Computed values

1. Li8N2Po (I4_1md, tetragonal): r2SCAN shifted to the HSE06 gap + SOC computed onset above band gap 0.05 eV, onset of direct absorption at 10 per μm 3.35 eV, direct absorption at 589 nm 0.00 per μm, efficiency of an ideal solar cell 0.5 μm thick by direct absorption 10.4 %